r²SCAN gives K2Pt3TiI6Cl6 (C2/m, monoclinic) a density of 4.82 g/cm^3, a decomposition energy (negative if stable) of 52 meV per atom and an E_coh of 3.25 eV/atom.

r²SCAN+U gives the copper rhodium titanium oxide CuRhTiO4 (P4_122, tetragonal) a density of 6.08 g/cm^3.